DFT results

PbHgBr₄ (C2/m, No. 12) by r2SCAN+rVV10 → monolayer ionization energy 7.06 eV, χ (monolayer) 4.76 eV, vertical distance between the top and bottom atoms of a layer 3.37 Å, interlayer distance in the bulk crystal 6.27 Å, minimum interatomic separation between neighbouring layers 3.77 Å
ZrSnF6 (Cmme) by r2SCAN+rVV10 → monolayer ionization energy 6.94 eV, χ (monolayer) 1.77 eV, vertical distance between the top and bottom atoms of a layer 5.18 Å, interlayer distance in the bulk crystal 5.23 Å, minimum interatomic separation between neighbouring layers 2.77 Å
SrBiBSe₄ (C2/m, No. 12) by r2SCAN+rVV10 → monolayer ionization energy 5.96 eV, χ (monolayer) 3.75 eV, vertical distance between the top and bottom atoms of a layer 6.53 Å, interlayer distance in the bulk crystal 7.73 Å, minimum interatomic separation between neighbouring layers 3.51 Å
Ti₃TeS₈ (R3̄m, No. 166) by r2SCAN+rVV10 → monolayer ionization energy 6.34 eV, χ (monolayer) 5.58 eV, vertical distance between the top and bottom atoms of a layer 2.82 Å, lattice strain on going from bulk to free-standing monolayer 0.0 %, interlayer distance in the bulk crystal 5.90 Å, minimum interatomic separation between neighbouring layers 3.64 Å
PbO (Cmcm, No. 63) by r2SCAN+rVV10 → monolayer ionization energy 4.98 eV, χ (monolayer) 2.23 eV, vertical distance between the top and bottom atoms of a layer 2.78 Å, interlayer distance in the bulk crystal 6.30 Å, minimum interatomic separation between neighbouring layers 3.94 Å
CaBi₂O₄ (R3̄m, No. 166) by r2SCAN+rVV10 → monolayer ionization energy 4.77 eV, χ (monolayer) 1.44 eV, vertical distance between the top and bottom atoms of a layer 5.93 Å, lattice strain on going from bulk to free-standing monolayer 0.0 %, interlayer distance in the bulk crystal 9.59 Å, minimum interatomic separation between neighbouring layers 3.76 Å
Sn2SeS3 (R-3m) by r2SCAN+rVV10 → monolayer ionization energy 6.81 eV, χ (monolayer) 5.22 eV, vertical distance between the top and bottom atoms of a layer 3.25 Å, lattice strain on going from bulk to free-standing monolayer -0.2 %, interlayer distance in the bulk crystal 6.13 Å, minimum interatomic separation between neighbouring layers 3.74 Å
Bi3SbTe6 (P21/m) by r2SCAN+rVV10 → monolayer ionization energy 4.78 eV, χ (monolayer) 4.27 eV, vertical distance between the top and bottom atoms of a layer 11.73 Å, interlayer distance in the bulk crystal 12.31 Å, minimum interatomic separation between neighbouring layers 3.48 Å
ordered Tl₂Se₀.₅S₀.₅ (C2/m, No. 12) by r2SCAN+rVV10 → monolayer ionization energy 4.78 eV, χ (monolayer) 3.29 eV, vertical distance between the top and bottom atoms of a layer 3.58 Å, interlayer distance in the bulk crystal 5.71 Å, minimum interatomic separation between neighbouring layers 3.46 Å
SnNbF₇ (P2₁/m, No. 11) by r2SCAN+rVV10 → monolayer ionization energy 7.58 eV, χ (monolayer) 3.59 eV, vertical distance between the top and bottom atoms of a layer 3.89 Å, interlayer distance in the bulk crystal 4.87 Å, minimum interatomic separation between neighbouring layers 2.73 Å
PbVI4 (C2/m) by r2SCAN+U+rVV10 → monolayer ionization energy 5.82 eV, χ (monolayer) 3.18 eV, single-layer total magnetization 3 μB per formula unit, vertical distance between the top and bottom atoms of a layer 3.60 Å, interlayer distance in the bulk crystal 6.90 Å, minimum interatomic separation between neighbouring layers 4.08 Å
PbCd2Br6 (C2/m) by r2SCAN+rVV10 → monolayer ionization energy 7.16 eV, χ (monolayer) 3.44 eV, vertical distance between the top and bottom atoms of a layer 3.37 Å, interlayer distance in the bulk crystal 6.32 Å, minimum interatomic separation between neighbouring layers 3.67 Å
VTeO4 (P21/c) by r2SCAN+U+rVV10 → monolayer ionization energy 6.43 eV, χ (monolayer) 4.17 eV, single-layer total magnetization 1 μB per formula unit, vertical distance between the top and bottom atoms of a layer 5.96 Å, interlayer distance in the bulk crystal 4.27 Å, minimum interatomic separation between neighbouring layers 2.65 Å
AuSeO₃ (P1̄, No. 2) by r2SCAN+rVV10 → monolayer ionization energy 5.87 eV, χ (monolayer) 4.52 eV, vertical distance between the top and bottom atoms of a layer 4.10 Å, interlayer distance in the bulk crystal 4.69 Å, minimum interatomic separation between neighbouring layers 2.67 Å
Si2Te2I (P-1) by r2SCAN+rVV10 → monolayer ionization energy 5.08 eV, χ (monolayer) 3.43 eV, vertical distance between the top and bottom atoms of a layer 5.32 Å, interlayer distance in the bulk crystal 7.69 Å, minimum interatomic separation between neighbouring layers 3.93 Å
Li₂PtBr₆ (P3̄1m, No. 162) by r2SCAN+rVV10 → monolayer ionization energy 7.46 eV, χ (monolayer) 5.16 eV, vertical distance between the top and bottom atoms of a layer 2.90 Å, lattice strain on going from bulk to free-standing monolayer 0.3 %, interlayer distance in the bulk crystal 6.27 Å, minimum interatomic separation between neighbouring layers 3.93 Å
Sn₃TeSe₈ (R3̄m, No. 166) by r2SCAN+rVV10 → monolayer ionization energy 5.76 eV, χ (monolayer) 5.19 eV, vertical distance between the top and bottom atoms of a layer 3.22 Å, lattice strain on going from bulk to free-standing monolayer -0.2 %, interlayer distance in the bulk crystal 6.30 Å, minimum interatomic separation between neighbouring layers 3.76 Å
CaPbBr4 (P2/m) by r2SCAN+rVV10 → monolayer ionization energy 7.19 eV, χ (monolayer) 3.40 eV, vertical distance between the top and bottom atoms of a layer 3.29 Å, interlayer distance in the bulk crystal 6.25 Å, minimum interatomic separation between neighbouring layers 3.86 Å